Simulation summary

Crystal & Functional & Remark & Thermodynamic threshold (T = 0 K) [eV] \\
\hline
dissociative electron attachment to gas-phase RuFCl2 yielding F⁻ and RuCl2 & CCSD(T)//ωB97X-D3(BJ) & not checked against measurements & -0.08 \\